GGA-PBEsol gives PbGe$_{3}$ [No. 186] a density of electronic states g(E) within roughly 0.2 eV on either side of the Fermi level of 0.196 states/eV per atom.

MACE-MPA-0 (machine-learned potential) predicts that CoVO4 [Cmmm] (+1% biaxial strain in the (100) plane) has an average volume per atom of 10.5 A^3/atom.